Calculated properties

Crystal & Symmetry & System & Functional & Remark & Calculated width of the largest electronic gap close to EF [eV] \\
\hline
TiZrHf2S8 & P3m1, #156 & point defect v(S)[0] (site 2 of 8), 36-atom cell & rVV10 & doubtful & 0.329 \\